Calculated properties

* Re<sub>3</sub>S<sub>4</sub>Se<sub>2</sub>, two-dimensional crystal: WC calculated electronic band gap 0.00 eV